At the DFT-r2SCAN level, ordered Hf0.5Zr0.5Fe [P4/mmm, #123] shows an absolute value of the nuclear quadrupole coupling constant of zirconium of 7.81 MHz, a highest nuclear quadrupole resonance frequency of zirconium of 2.34 MHz, a principal EFG component Vzz at the Fe site of 0.68 ×10²¹ V/m² and a η of the EFG at Fe of 0.76.
At the DFT-r2SCAN level, CrAg2BaS4 [I-42m, #121] shows an absolute value of the nuclear quadrupole coupling constant of sulfur of 9.84 MHz and a highest nuclear quadrupole resonance frequency of sulfur of 4.92 MHz.
At the DFT-r2SCAN level, IrGaAl4 [I41/amd] shows an absolute value of the nuclear quadrupole coupling constant of aluminum of 8.78 MHz and a highest nuclear quadrupole resonance frequency of aluminum of 2.40 MHz.
At the r2SCAN+rVV10 level, Na2AsI5 [Cm, #8] shows an absolute value of the nuclear quadrupole coupling constant of arsenic of 26.7 MHz and a highest nuclear quadrupole resonance frequency of arsenic of 13.6 MHz.
At the DFT-r2SCAN level, ZnBaCsF6 [Imma, #74] shows an absolute value of the nuclear quadrupole coupling constant of barium of 69.0 MHz, a highest nuclear quadrupole resonance frequency of barium of 34.6 MHz, a principal EFG component Vzz at the Zn site of -8.23 ×10²¹ V/m², a η of the EFG at Zn of 0.04, an absolute value of the nuclear quadrupole coupling constant of zinc of 24.3 MHz and a highest nuclear quadrupole resonance frequency of zinc of 7.28 MHz.
According to r2SCAN+rVV10, Au2LaCaSb2 [P6_3/mmc, #194] has an absolute value of the nuclear quadrupole coupling constant of lanthanum of 23.5 MHz, a highest nuclear quadrupole resonance frequency of lanthanum of 5.03 MHz, a principal EFG component Vzz at the Sb site of -16.7 ×10²¹ V/m², a η of the EFG at Sb of 0.00, an absolute value of the nuclear quadrupole coupling constant of antimony of 219 MHz and a highest nuclear quadrupole resonance frequency of antimony of 65.8 MHz.
According to DFT-r2SCAN, Ni2Ba2CsH11 [I4/mmm, #139] has an absolute value of the nuclear quadrupole coupling constant of barium of 5.25 MHz, a highest nuclear quadrupole resonance frequency of barium of 2.62 MHz, a principal EFG component Vzz at the Ni site of -4.62 ×10²¹ V/m², a η of the EFG at Ni of 0.00, an absolute value of the nuclear quadrupole coupling constant of nickel of 18.1 MHz and a highest nuclear quadrupole resonance frequency of nickel of 9.05 MHz.
According to DFT-r2SCAN, Pt3MgCa2Ge4 [P-4m2, #115] has an absolute value of the nuclear quadrupole coupling constant of magnesium of 0.534 MHz and a highest nuclear quadrupole resonance frequency of magnesium of 0.160 MHz.
At the DFT-r2SCAN level, Mn2PuGdAs2O2 [P4mm, #99] shows an absolute value of the nuclear quadrupole coupling constant of manganese of 16.5 MHz, a highest nuclear quadrupole resonance frequency of manganese of 4.81 MHz, a principal EFG component Vzz at the O site of -0.75 ×10²¹ V/m², a η of the EFG at O of 0.28, an absolute value of the nuclear quadrupole coupling constant of oxygen of 0.464 MHz and a highest nuclear quadrupole resonance frequency of oxygen of 0.137 MHz.
According to DFT-r2SCAN, ZnAgSrGe2 [I-4m2, #119] has an absolute value of the nuclear quadrupole coupling constant of germanium of 24.6 MHz and a highest nuclear quadrupole resonance frequency of germanium of 4.06 MHz.
According to DFT-r2SCAN, CuPt2B [Cmcm, #63] has an absolute value of the nuclear quadrupole coupling constant of boron of 0.161 MHz and a highest nuclear quadrupole resonance frequency of boron of 0.082 MHz.
At the r2SCAN+U level, LTT NiLa2O4 shows an absolute value of the nuclear quadrupole coupling constant of nickel of 39.5 MHz and a highest nuclear quadrupole resonance frequency of nickel of 19.8 MHz.
At the DFT-r2SCAN level, InNi6As [P4/mmm, #123] shows an absolute value of the nuclear quadrupole coupling constant of arsenic of 11.9 MHz and a highest nuclear quadrupole resonance frequency of arsenic of 5.95 MHz.
According to DFT-r2SCAN, Al4ZnZr [Cmmm, #65] has an absolute value of the nuclear quadrupole coupling constant of zinc of 16.5 MHz and a highest nuclear quadrupole resonance frequency of zinc of 4.94 MHz.
According to DFT-r2SCAN, ordered Hf0.5Zr0.5Si [Amm2, #38] has an absolute value of the nuclear quadrupole coupling constant of zirconium of 7.28 MHz and a highest nuclear quadrupole resonance frequency of zirconium of 2.18 MHz.
According to r2SCAN+U, KCuPO4 (potassium copper phosphate) [Pbca, #61] has an absolute value of the nuclear quadrupole coupling constant of copper of 57.5 MHz, a highest nuclear quadrupole resonance frequency of copper of 29.3 MHz, a principal EFG component Vzz at the P site of -3.72 ×10²¹ V/m² and a η of the EFG at P of 0.75.
At the DFT-r2SCAN level, AlInAu2Li4 [P-4m2, #115] shows an absolute value of the nuclear quadrupole coupling constant of aluminum of 1.21 MHz and a highest nuclear quadrupole resonance frequency of aluminum of 0.364 MHz.
At the DFT-r2SCAN level, thortveitite-type calcium pyroarsenate shows an absolute value of the nuclear quadrupole coupling constant of arsenic of 122 MHz and a highest nuclear quadrupole resonance frequency of arsenic of 60.9 MHz.
According to r2SCAN+rVV10, Ca2ScHfSb4 [P2/m] has an absolute value of the nuclear quadrupole coupling constant of hafnium of 296 MHz and a highest nuclear quadrupole resonance frequency of hafnium of 57.4 MHz.
At the DFT-r2SCAN level, LaNi2Au3 [P6/mmm] shows an absolute value of the nuclear quadrupole coupling constant of nickel of 3.51 MHz and a highest nuclear quadrupole resonance frequency of nickel of 1.76 MHz.
At the DFT-r2SCAN level, Pt2MnHf [P4/mmm, #123] shows an absolute value of the nuclear quadrupole coupling constant of manganese of 9.98 MHz and a highest nuclear quadrupole resonance frequency of manganese of 2.99 MHz.
At the DFT-r2SCAN level, Mg3Pt3CuZn2 [P-62m] shows an absolute value of the nuclear quadrupole coupling constant of copper of 23.1 MHz, a highest nuclear quadrupole resonance frequency of copper of 11.5 MHz, a principal EFG component Vzz at the Zn site of 1.51 ×10²¹ V/m², a η of the EFG at Zn of 0.00, an absolute value of the nuclear quadrupole coupling constant of zinc of 4.44 MHz and a highest nuclear quadrupole resonance frequency of zinc of 1.33 MHz.
According to DFT-r2SCAN, Zr2Ni3Si [P63/mmc] has an absolute value of the nuclear quadrupole coupling constant of nickel of 4.73 MHz, a highest nuclear quadrupole resonance frequency of nickel of 2.69 MHz, a principal EFG component Vzz at the Si site of 0.04 ×10²¹ V/m² and a η of the EFG at Si of 0.00.
According to DFT-r2SCAN, AgNiCa2N [P4/mmm, #123] has an absolute value of the nuclear quadrupole coupling constant of nickel of 9.41 MHz, a highest nuclear quadrupole resonance frequency of nickel of 4.71 MHz, a principal EFG component Vzz at the Ag site of -5.72 ×10²¹ V/m², a η of the EFG at Ag of 0.00, a principal EFG component Vzz at the N site of -0.42 ×10²¹ V/m² and a η of the EFG at N of 0.00.
At the r2SCAN+U level, NaMn2VF8 [Cmmm] shows an absolute value of the nuclear quadrupole coupling constant of manganese of 20.4 MHz, a highest nuclear quadrupole resonance frequency of manganese of 6.10 MHz, a principal EFG component Vzz at the V site of -8.20 ×10²¹ V/m², a η of the EFG at V of 0.15, an absolute value of the nuclear quadrupole coupling constant of vanadium of 10.3 MHz and a highest nuclear quadrupole resonance frequency of vanadium of 2.20 MHz.
According to DFT-r2SCAN, Sc2Co3Ga4 [Fmmm] has an absolute value of the nuclear quadrupole coupling constant of gallium of 29.9 MHz and a highest nuclear quadrupole resonance frequency of gallium of 16.4 MHz.
According to DFT-r2SCAN, VTi2Si6 [C222, #21] has an absolute value of the nuclear quadrupole coupling constant of vanadium of 1.83 MHz and a highest nuclear quadrupole resonance frequency of vanadium of 0.388 MHz.
According to r2SCAN+rVV10, BiCdSrK2Sb [Pmc2_1, #26] has an absolute value of the nuclear quadrupole coupling constant of antimony of 261 MHz and a highest nuclear quadrupole resonance frequency of antimony of 71.1 MHz.
At the r2SCAN+rVV10 level, TiRb2I4Br2 [C2/m, #12] shows an absolute value of the nuclear quadrupole coupling constant of titanium of 18.0 MHz, a highest nuclear quadrupole resonance frequency of titanium of 3.85 MHz, a principal EFG component Vzz at the I site of 31.4 ×10²¹ V/m², a η of the EFG at I of 0.25, an absolute value of the nuclear quadrupole coupling constant of iodine of 522 MHz and a highest nuclear quadrupole resonance frequency of iodine of 155 MHz.
According to DFT-r2SCAN, GaPtMo3N [P2_13, #198] has an absolute value of the nuclear quadrupole coupling constant of gallium of 5.05 MHz, a highest nuclear quadrupole resonance frequency of gallium of 2.52 MHz and a principal EFG component Vzz at the N site of -0.04 ×10²¹ V/m².
At the r2SCAN+rVV10 level, GdCsSeS [P6_3mc, #186] shows an absolute value of the nuclear quadrupole coupling constant of sulfur of 0.582 MHz and a highest nuclear quadrupole resonance frequency of sulfur of 0.291 MHz.
At the DFT-r2SCAN level, LaPdAuAl2 [P4/nmm] shows an absolute value of the nuclear quadrupole coupling constant of palladium of 73.6 MHz and a highest nuclear quadrupole resonance frequency of palladium of 22.1 MHz.